DD-PBE0 on HSE06 geometries run on m-hafnia, Wᵢ center, charge +1, spin 1/2, about C1 symmetry, nucleus: Hf with 7 O at 2.07 to 2.31 Å and 1 W at 2.59 Å, 2.59 Å from the atom with the most spin (remark: hardly checked against measurements for such a metal; the isotropic part lacks core polarization) finished: isotropic ¹⁷⁷Hf hyperfine coupling a = 3.81 MHz, axial ¹⁷⁷Hf hyperfine coupling b (A∥ = a + 2b) = 1.24 MHz